First-principles data

ordered Ba0.5Sr0.5MnO3 (space group P-6m2), spins alternating (0001) planes by PBEsol+U => maximum local spin moment 2.850 Bohr magnetons
Cu2OF2 (space group C2/m), on the lattice of Sn2OF2 by rev-vdW-DF2 => maximum local spin moment 0.649 Bohr magnetons
La2NiAlO6 (space group C2/m) by PBE => maximum local spin moment 0.783 Bohr magnetons
Hf2CoP2 (space group P6_3/mmc) by PBE => maximum local spin moment 0.250 Bohr magnetons